Computed values

methylated amorphous SiO2 with 2.8 Si-CH3/nm² and 1.4 OH/nm² (model of SiOCH), 1,2,4-triazole adsorbed, 1.45 nm² supercell / HSE06-D3(BJ)//r2SCAN+rVV10 (remark: not checked against measurements; one patch of a glass that a learned potential made; the slab may have a lower form) / adsorption energy for molecular (undissociated) adsorption, negative if favorable: -1.04 eV